Calculated properties

r²SCAN+rVV10 gives the cubic CoSi(100)/Cu3Au-type HfIr<sub>3</sub>(100) interface a W<sub>sep</sub> of 4.70 J/m^2, a closest atomic contact across the interface of 2.25 Å and a ΔΦ (CoSi relative to HfIr<sub>3</sub>) of -0.53 eV. r²SCAN+rVV10 gives the monoclinic MoO<sub>2</sub>(10-1)/hexagonal AlN(11-20) interface (remark: this method failed a lab check: work of separation) a W<sub>sep</sub> of 2.05 J/m^2. r²SCAN+rVV10 predicts that the trigonal CaCd<sub>2</sub>P<sub>2</sub>(10-11)/monoclinic TiS<sub>3</sub>(001) interface has a W<sub>sep</sub> of 0.46 J/m^2, a closest atomic contact across the interface of 2.75 Å and an interfacial dipole energy of -0.79 eV. r²SCAN+rVV10 gives the TiO<sub>2</sub>(101) [I4<sub>1</sub>/amd]/cubic ZnS(110) interface a W<sub>sep</sub> of 0.97 J/m^2, a closest atomic contact across the interface of 2.01 Å and an interfacial dipole energy of -0.28 eV. r²SCAN+rVV10 gives Fm-3m Yb(110) on F-43m GaN(110) (remark: this method failed a lab check: work of separation) a W<sub>sep</sub> of 2.47 J/m^2. r²SCAN+rVV10 gives Pm-3m ZrRh3(111) on P63/mmc Sr(0001) a W<sub>sep</sub> of 2.38 J/m^2, a closest atomic contact across the interface of 2.73 Å and a ΔΦ (ZrRh<sub>3</sub> relative to Sr) of 1.65 eV. r²SCAN+rVV10 predicts that Pnma Cs2S(001) on R-3m RbErO2(10-11) has a W<sub>sep</sub> of 0.44 J/m^2, a closest atomic contact across the interface of 2.85 Å and an interfacial dipole energy of 0.80 eV. r²SCAN+rVV10 gives the trigonal Ta<sub>2</sub>C(0001)/6H SiC(0001)B interface (remark: this method failed a lab check: work of separation) a W<sub>sep</sub> of 5.63 J/m^2.